zinc blende SiGe(110) slab in #216, 5.9 Å film, hydrogen-capped | WC | electron affinity (EA): 3.13 eV